Calculated properties

Crystal, Space group, Case, Method, Remark, γ_surf [J m-2]
Sr5Se4Te, I4/m, "(100) surface, 9.9 Å film", PBEsol, -, 0.5
YScAuAg, P4mm, "(110) surface, 4.9 Å film", HSE06, doubtful: it includes the strain energy of another functional's geometry, 1.1
germanium(IV) oxide, C2/m, "(001) facet, slab thickness = 15.1 Å", rigid-ion Morse (force field), -, 1.4
Zr4TiN5, I4/m, "(110) surface, 20.1 Å film", r2SCAN, -, 2.3
PbSnSTe, Cm, "(010) facet, slab thickness = 4.3 Å", r2SCAN, -, 0.2
V2MnPd8, C2/m, "(100) facet, slab thickness = 13.2 Å", SevenNet-l3i5 (machine-learned potential), -, 1.6
CaNiRuGe2, I-4m2, "(100) facet, slab thickness = 6.0 Å", optB86b-vdW, doubtful: it includes the strain energy of another functional's geometry, 1.6
Pt4PdCu4, I4/mmm, "(100) facet, slab thickness = 8.0 Å", r2SCAN, -, 2.2
α-dimagnesium tricarbide, -, "(100) facet, slab thickness = 15.8 Å", PBEsol, -, 1.5
Pb4SnS4Se, Imm2, "(010) facet, slab thickness = 11.8 Å", r2SCAN, -, 0.1
MnNi4Ge, C2/m, "(100) facet, slab thickness = 7.5 Å", HSE06, doubtful: it includes the strain energy of another functional's geometry, 1.6
Ca3Pd2Au, Cmmm, "(010) facet, slab thickness = 14.8 Å", HSE06, doubtful: it includes the strain energy of another functional's geometry, 0.7